DFT-r2SCAN run on Ag2Ca4Rh [R-3m, no. 166] finished: density of states at the Fermi level = 0.46 per eV per atom
r²SCAN shifted to the HSE06 gap run on Cs2F7I [C2/c, no. 15] finished: energy at which direct absorption first reaches 1 per micrometre = 5.02 eV, calculated energy difference ΔE (absorption onset minus band gap) = 0.02 eV, energy at which direct absorption first reaches 10 per micrometre = 5.03 eV, direct absorption coefficient at 589 nm = 0.00 per μm, η_max of an ideal 0.5 μm thick solar cell (direct transitions only) = 0.0 %
DFT-r2SCAN run on MgMoO6Zr [P42nm, no. 102] finished: formation energy = -2.80 eV/atom
DFT-r2SCAN run on CoIn2Mg [Cmcm, no. 63] finished: average QTAIM charge of Mg = 1.53 e, average QTAIM charge of Co = -1.01 e, average QTAIM charge of In = -0.26 e
DFT-r2SCAN run on F8PtRb2 [C2/m, no. 12] finished: magnitude of the Pt spin magnetic moment with spin-orbit coupling = 0.26 Bohr magnetons
r²SCAN+rVV10 run on Ge2La6Se3Si [C2/m, no. 12] finished: opaque-surface solar absorptance α_sol = 64 %, fraction of daylight transmitted by a 10-nm-thick film = 49 %, spectral width of the hyperbolic regime = 0.00 eV, mean imaginary part of the interband dielectric function from 800 to 2500 nm = 14
DFT-r2SCAN run on As2CaZr [R-3m, no. 166] finished: wavelength of the dip in reflectivity = 460 nm, R_min at the reflectivity dip = 27 %
DFT-r2SCAN run on Cu2PtY8 [C2/m, no. 12] finished: DOS at E_F with SOC = 0.73 per eV per atom, E_coh (SOC) = 4.46 eV/atom
DFT-r2SCAN run on Sc6SnP2Se3 [C2/m] finished: formation energy = -1.61 eV/atom
DFT-r2SCAN run on AmBiO8V2 [I-4m2, no. 119] finished: DOS effective mass m_d* of the conduction band = 24 mₑ, effective conduction band density of states (300 K) = 2.9e+21 cm^-3, separation between the lowest conduction band and the next one of the same spin = 0.83 eV, m_h* = 16 mₑ, density of states effective mass of holes = 9.4 mₑ, valence-band effective DOS at 300 K = 7.2e+20 cm^-3
r²SCAN+U run on Cu2F8LiLu [I422, no. 97] finished: zz component of the F electric-field-gradient tensor in its principal axis system = 7.39 ×10²¹ V/m², EFG asymmetry parameter η at the F site = 0.47
DFT-r2SCAN run on KMg(NH)(NH2) [Pnma] finished: average QTAIM atomic volume of K = 20.3 Å³, average QTAIM atomic volume of Mg = 5.5 Å³, average QTAIM atomic volume of N = 21.4 Å³, average QTAIM atomic volume of H = 5.2 Å³